Simulation summary

| Crystal | Case | Theory | Remark | Result |
|---|---|---|---|---|
| Ru(CH3C(CH2)C(CH2)CH2) adsorbed on Ru(10-15) | - | RPBE//rev-vdW-DF2 | the same calculation in rev-vdW-DF2 missed its lab check | E_form (ref. Ru(s), CH4(g), H2(g)) 5.53 eV |
| SiI3 adsorbed on Si-terminated ZrSi2(021) (axes c < a < b) | - | optB88-vdW//rev-vdW-DF2 | the same calculation in rev-vdW-DF2 missed its lab check; some starts fell apart, so it may be short-lived | energy of formation from HI(g), SiH4(g) and H2(g) -3.62 eV |
| Mo((CH3)3CN)(N(CH3)2) adsorbed on Mo/N-terminated β-Mo2N(001) | - | optB88-vdW//rev-vdW-DF2 | the same calculation in rev-vdW-DF2 missed its lab check; the program warned about an electronic state | formation energy relative to Mo(s), CH4(g), NH3(g) and H2(g) 2.46 eV |
| interstitial O in amorphous In-Ga-Zn oxide (In:Ga:Zn = 2:1:1) | at a site where it rests at charge 0 as a peroxide ion, with O bonded to Zn at 2.06 Å, In at 2.18 Å, In at 2.40 Å, and O bonded to In at 2.16 Å, In at 2.19 Å, Zn at 2.28 Å, Fermi level at the conduction band minimum, against ½O2 | r²SCAN | a learned potential made the glass; not checked against measurements, and a related check on crystals missed; one site in one model | formation energy of the defect in the 0 charge state 0.85 eV; formation energy of the defect in the -2 charge state -0.55 eV |